Simulation summary

Task: estimate the r2SCAN meta-GGA result for a neutral Al-on-Ta antisite defect (Al(Ta)) in Al6CuTa (No. 123) (32-atom cell, from the pure elements).
Answer: ΔEf 0.81 eV

Q: What does r2SCAN meta-GGA give for a Pd-on-Ni substitution (Pd(Ni)) (site 1 of 4) in IrNi7Pt4 (No. 164) (14.3% Pd)?
A: The density of states within about 0.4 eV of the Fermi energy is 1.013 states/eV per atom, the spin polarization ratio near the Fermi energy is -41.68 %, the net spin magnetization integrated over the cell is 6.238 Bohr magnetons and the max. atomic spin moment ms is 0.929 Bohr magnetons.